Simulation summary

A dilute O dopant in Er4WN4 (space group #129) was studied in r²SCAN, where its ΔH_sol(O on N site) equals -7.65 eV, its solution energy of O on the N site at saturation equals -0.54 eV and its relaxation volume of O on the N site equals -3.8 Å3.

Within r²SCAN, a dilute O solute in Tb6Zr6N11 (space group P-31m) is found to have a ΔH_sol(O on N site) of -7.05 eV, a solution energy of O on the N site at saturation of -0.26 eV and a relaxation volume of O on the N site of -2.6 Å3.

A dilute O dopant in ScWN (space group #129) was studied in r²SCAN, where its ΔH_sol(O on N site) equals -6.15 eV, its solution energy of O on the N site at saturation equals 0.86 eV and its relaxation volume of O on the N site equals -0.6 Å3.

Within r²SCAN, a dilute O dopant in Sc2GaN (space group #194) is found to have a ΔH_sol(O on N site) of -5.91 eV, a solution energy of O on the N site at saturation of 0.60 eV and a relaxation volume of O on the N site of -1.0 Å3.

Within r²SCAN, a dilute O solute in Sc6Hf2N7 (space group P-3m1) is found to have a ΔH_sol(O on N site) of -7.55 eV, a solution energy of O on the N site at saturation of -0.54 eV and a relaxation volume of O on the N site of -1.3 Å3.

Within r²SCAN, a dilute O dopant in Ta2GaN (space group #194) is found to have a ΔH_sol(O on N site) of -2.80 eV, a solution energy of O on the N site at saturation of 1.31 eV and a relaxation volume of O on the N site of 0.3 Å3.

Within r²SCAN, a dilute O dopant in Ca6Hf13N19 (space group #148) is found to have a ΔH_sol(O on N site) of -7.73 eV, a solution energy of O on the N site at saturation of -1.32 eV and a relaxation volume of O on the N site of -2.8 Å3.

Within r²SCAN, a dilute O dopant in Y5ZrN6 (space group #194) is found to have a ΔH_sol(O on N site) of -7.36 eV, a solution energy of O on the N site at saturation of -0.47 eV and a relaxation volume of O on the N site of -1.9 Å3.